{"compound": "Mg2Cd3S4Se", "space_group": "R3m", "method": "PET-OMat-S (machine-learned potential)", "enthalpy of formation [eV/atom]": -0.93}
{"compound": "monoclinic Tl₂ReCl₂Br₄ (110) surface", "space_group": "C2/m, #12", "system": "23.0 Å slab", "method": "DFT-PBEsol", "remark": "not the ground state", "E_vac − E_CBM [eV]": 5.04}
{"compound": "rhombohedral CsNa₂YBr₆", "space_group": "R3, #146", "system": "neutral bromine antisite on the sodium site (Br(Na)) (site 2 of 2), 30-site supercell", "method": "DFT-HSE06", "calculated largest energy gap near the Fermi level [eV]": 2.794, "calculated energy separation between the highest filled and lowest empty states [eV]": 2.794}
{"compound": "monoclinic Ir₃Ni₇", "space_group": "C2/m, #12", "system": "neutral nickel vacancy (V(Ni)) (site 2 of 4), Ir-rich limit, 30-atom supercell", "method": "r²SCAN+SOC", "remark": "doubtful: it includes the strain energy of another functional's geometry", "formation energy E_f [eV]": 1.70}